DFT results

Calculations on fluorinated rutile SnO2(110), with 4.7 terminal F and 4.7 bridging F per nm², after replacing 1.6 O per nm² by 2 F each (1.29 nm² cell) with r2SCAN+rVV10 (remark: a rebuilt layer, which a real surface needn't reach; from a provisional projection; sensitive to the slab's thickness) yield a mean ICOHP of the intact back bonds to O before the modification (surface Sn bonded to 1 F of the added atoms) of -4.52 eV and a mean ICOHP of the intact back bonds to O after the modification (surface Sn bonded to 1 F of the added atoms) of -4.68 eV.
Calculations on SrTiO3 (strontium titanate) in Pm-3m (cubic perovskite structure, in tension along [110], other stresses relaxed) with r2SCAN (remark: in r2SCAN the structure is unstable, or nearly so, even before it's strained; run without spin, though a magnetic state lies lower at the highest stress) yield a shortest Sr-O distance (among the unstrained crystal's neighbours, at the highest stress) of 2.73 Å, a longest Sr-O distance (among the unstrained crystal's neighbours, at the highest stress) of 3.87 Å, a shortest Ti-O distance (among the unstrained crystal's neighbours, at the highest stress) of 1.86 Å and a longest Ti-O distance (among the unstrained crystal's neighbours, at the highest stress) of 2.37 Å.
Calculations on silicon at the coincidence-lattice interface of copper (111) with the titanium-terminated (111) face of TiN (interfacial solute density of one atom per 0.66 nm², 4:3 surface cells in coincidence at 30°, TiN side strained by -2.4% and -2.4%) with RPBE (remark: the same calculation in r2SCAN missed its lab check; an idealized interface, with no sites tried inside the TiN; the conductor would break within itself first) yield a Rice-Wang change in the work of separation per solute atom (negative if embrittling) (solute on the Cu fracture surface) of 0.25 eV.
With r2SCAN, we obtain for O replacing N adjacent to Mg replacing Ga (ON–MgGa) in GaN (gallium nitride) (charge 0, atom: O with 3 Ga at 1.99 to 2.00 Å and 1 Mg at 2.05 Å, part of the defect) a Bader charge of O (ground state) of -1.38 e.
Calculations on the vapor-phase conversion of WCl6 to W(N(CH3)2)Cl5 by protonolysis with HN(CH3)2 (byproduct HCl) with ωB97X-D3(BJ) yield an activation entropy at 298 K and 1 bar (from separated reactants, singlet path) of -171.9 J/(mol K) and a zero-point contribution to the activation enthalpy (from separated reactants, singlet path) of 1.1 kJ/mol.
With HSE06, we obtain for the O vacancy (VO) in cubic yttrium oxide (charge -1, spin 1/2, about C1 symmetry, nucleus: O with 4 Y at 2.21 to 2.33 Å, 2.33 Å from the atom with the most spin) a principal ¹⁷O hyperfine value (smallest in size) of -4.39 MHz, a principal ¹⁷O hyperfine value (middle in size) of -4.68 MHz, a principal ¹⁷O hyperfine value (largest in size) of -12.3 MHz and a core-polarization part of the isotropic ¹⁷O hyperfine coupling of 1.60 MHz.
With transition-state theory on rev-vdW-DF2//r2SCAN+rVV10, we obtain for the etch step *Al + *OH + HBr(g) → *Al-Br + H2O(g) (HBr turning OH into H2O) on AlN(10-10) facet whose top Al atoms each carry one OH and whose top N atoms each carry one H (0.93 nm² surface cell) (remark: not checked against measurements; a barrierless path may exist; a higher saddle may lie on the way; the saddle covers only a later part of the step; the surface is metastable, as it has a lower form) a log10 of the rate of crossing the barrier in s⁻¹ (from the gas at 1 Torr, per free site, 25 °C) of 0.3, a log10 of the rate of crossing the barrier in s⁻¹ (from the gas at 1 Torr, per free site, 250 °C) of 0.9, a log10 of the rate of crossing the barrier in s⁻¹ (from the gas at 1 Torr, per free site, 600 °C) of 1.3, a log10 of the rate constant of crossing the barrier in s⁻¹ (from the start of the path, 25 °C) of -0.6, a log10 of the rate constant of crossing the barrier in s⁻¹ (from the start of the path, 250 °C) of 5.2 and a log10 of the rate constant of crossing the barrier in s⁻¹ (from the start of the path, 600 °C) of 8.3.
With ωB97M-V/SMD//B3LYP-D4 with no outer waters, we obtain for aqueous [Si(C3H3O4)(OH)3] (tetrahedral, singlet, ligand bound by 1 carboxyl O, protonated at carboxyl O; ligand, in any protonation state: malonate) a HOMO energy of -11.039 eV, a LUMO energy (may be a diffuse state) of 0.612 eV, a continuum solvation energy of -90.3 kJ/mol and a dipole moment of 4.67 D.
With scalar-relativistic LDA, we obtain for an isolated Ti⁰–V⁰ atom pair (different orbitals for different spins, lowest state found) (remark: unlike r2SCAN's) a net number of unpaired spins (1.4 Å apart) of 3.
Calculations on H at an interstitial site adjacent to the C vacancy (H_i–V_C) in 4H-silicon carbide (4H polytype, charge +1, Cs symmetry, atom: the defect's H, with 2 Si as neighbours) with r2SCAN (remark: may depend on the cell's size and k-points) yield a bond angle Si-H-Si of 161 degrees.
Calculations on Pt2CuAl intermetallic in P4/mmm (structure optimized with r2SCAN) with HSE06 yield a ballistic conductance per area (across the (001) plane) of 0.476 ×10¹⁵ S/m², a ballistic conductance per area (across the (100) plane) of 0.356 ×10¹⁵ S/m², a ballistic conductance per area (across the (110) plane) of 0.348 ×10¹⁵ S/m², a ballistic conductance per area (across the (101) plane) of 0.441 ×10¹⁵ S/m² and a ballistic conductance per area (across the (111) plane) of 0.415 ×10¹⁵ S/m².
With optB88-vdW//r2SCAN+rVV10, we obtain for the reaction HfCp2Me2 → Hf(C5H5)2Me* + Me* (HfCp2Me2 = bis(cyclopentadienyl)dimethylhafnium) at a full inhibitor layer of 3-hexyne (bound by hexyne → C6H9* + ½ H2; 3.4 per nm²) on W(110) (clean surface) (1.48 nm² supercell) (remark: not checked against measurements) a transition-state energy (relative to the separated reactants) of 2.35 eV, an activation barrier (from the adsorbed state) of 3.11 eV and a shift of the transition-state energy by the inhibitor (inhibited less uninhibited surface, each at its best site) of 3.91 eV.